With HSE06 on r2SCAN geometries, we obtain for a Ga atom (bonded to 4 O at 1.80 to 1.89 Å) (the lower in coupling of 2 such) in amorphous InGaZnO4 (cooled at 270 K/ps) (defect-free, quenched sample 2) (remark: such values missed their lab check; a learned potential made the glass) a quadrupole coupling C_Q of ⁷¹Ga of 16.3 MHz.